First-principles data

1. GaxMo1−xAs (x = 0.633) (No. 216), statistically disordered mixed crystal: r2SCAN meta-GGA (remark: The cell didn't keep the structure that is given, since its atoms moved up to 1.0 Å from their sites, so its values are those of a distorted form) mean magnitude of m_s(Mo) inside atomic spheres 0.32 Bohr magnetons
2. Y0.933Ru0.067N (Fm-3m), random alloy: r2SCAN meta-GGA mean magnitude of m_s(Ru) inside atomic spheres 0.55 Bohr magnetons
3. CaVxMo1−xO3 (x = 0.75) (No. 62), statistically disordered mixed crystal: r²SCAN+U mean magnitude of m_s(Mo) inside atomic spheres 0.75 Bohr magnetons, mean magnitude of m_s(V) inside atomic spheres 0.90 Bohr magnetons
4. Ba1.3Ca0.7CuO3 (Immm), random alloy: r2SCAN meta-GGA mean magnitude of m_s(Cu) inside atomic spheres 0.43 Bohr magnetons